The (010) surface plane of ordered In0.25Al0.5Ga0.25As0.75Sb0.25 (space group Cm, no. 8) (slab thickness = 4.2 Å) was studied in r2SCAN, where its surface energy equals 0.54 J/m2.

The (110) surface plane of PdNi3 (space group Pmmm, no. 47) (slab thickness = 8.3 Å) was studied in r2SCAN, where its net moment equals 0.69 μB/atom.